Computed values

formula; method; remark; decadic logarithm of the forward rate coefficient in s⁻¹ at 200 °C; decadic logarithm of the forward rate coefficient in s⁻¹ at 300 °C; decadic logarithm of the forward rate coefficient in s⁻¹ at 400 °C; log₁₀(k_−1/s⁻¹), reverse step, per site with θ = 1 for each reacting adsorbate, T = 300 °C
the reaction IrO2* → IrO* + O* on Ir(100); harmonic transition-state theory on r2SCAN+rVV10//rev-vdW-DF2; the same calculation in rev-vdW-DF2 missed its lab check on barriers; 8.8; 9.6; 10.1; 2.3